Calculated properties

We ran r²SCAN-D4//ωB97X-D3(BJ) on gaseous HfCl3(NH3) (name: amminetrichlorohafnium) (remark: not checked against measurements) and found that its vertical IP is 6.89 eV, its adiabatic ionization potential is 5.84 eV, its vertical electron affinity is 0.54 eV, its electron affinity (adiabatic) is 0.77 eV and its vertical detachment energy (VDE) of the anion is 1.06 eV. We ran HSE06 on r²SCAN+rVV10 geometries on a free-standing (110) slab of nonpolar orthorhombic (Pbcn) ZrO2 with 2 cation layers (pristine surface, fixed symmetry, indexed using lattice parameters 5.0, 5.6 and 5.2 Å) (remark: not checked against measurements) and found that its parent bulk phase energy with the monoclinic (P21/c) bulk set to zero is 112.1 meV per cation.